DFT results

We ran HSE on near-interfacial V_O defect containing 2 added H atoms, a-HfO2 on a-In2O3 (5.4 Å from interface 1 on the amorphous HfO2 side) (remark: one site in one model; one charge is only metastable; the passivant doesn't stay bonded at the defect; a nearby site is lower; a lower state of another sort isn't counted; this method missed its lab check) and found that its +4/+2 trap level above the valence band edge of amorphous In2O3 is 2.56 eV.